Calculated properties

crystal; space group; case; theory; result
tetragonal ScZrRuCo (110); P4mm, No. 99; 9.0 Å film; PBEsol; work function 4.2 eV
orthorhombic FeCoNi₃ (010); Cmcm, No. 63; 17.3 Å film; PBEsol; "mean distance to the nearest neighbour 2.424 Å; distance between the film's outermost nuclei 15.49 Å; shortest distance between two atoms 2.393 Å"